r2SCAN meta-GGA predicts that BaPd4Sn12 (Im-3) has an electrons per atom (filled shells, Sn 5p) of 2.5 and a band centre from the Fermi level (filled shells, Sn 5p) of -2.65 eV.
r2SCAN meta-GGA gives Ca7Ge6 (calcium germanide) (Pnma) an electrons per atom (filled shells, Ge 4s) of 1.6, a band centre from the Fermi level (filled shells, Ge 4s) of -7.89 eV, an electrons per atom (filled shells, Ge 4p) of 3.8 and a band centre from the Fermi level (filled shells, Ge 4p) of -1.72 eV.
r2SCAN meta-GGA gives the Y-Mg-Zn compound YMgZn (P63/mmc) an electrons per atom (filled shells, Y 4d) of 2.9, a band centre from the Fermi level (filled shells, Y 4d) of -1.47 eV, an electrons per atom (filled shells, Zn 3d) of 9.9 and a band centre from the Fermi level (filled shells, Zn 3d) of -7.19 eV.
r2SCAN meta-GGA predicts that SnNb3S6 (P6322) has an electrons per atom (filled shells, Sn 5s) of 1.9, a band centre from the Fermi level (filled shells, Sn 5s) of -5.82 eV, an electrons per atom (filled shells, Sn 5p) of 1.5, an electrons per atom (filled shells, Nb 4d) of 4.1, an electrons per atom (filled shells, S 3p) of 4.4 and a band centre from the Fermi level (filled shells, S 3p) of -3.67 eV.